Computed values

At the r2SCAN meta-GGA level, trigonal intermetallic MgZrAu2Zn2 (P-3m1, no. 164) shows an optical reflectivity R at 450 nm of 50 %, an optical reflectivity R at 550 nm of 46 %, an optical reflectivity R at 633 nm of 51 % and an optical reflectivity R at 650 nm of 52 %.